Simulation summary

r2SCAN predicts that CuSbSn (No. 129) has a crystallographic density D_x of 7.344 g cm⁻³, a mean nearest-neighbour distance of 2.812 Å, an a of 4.590 Å, a c-axis length of 6.525 Å and an average distance from the Sb site to its 4 nearest neighbors of 2.803 Å.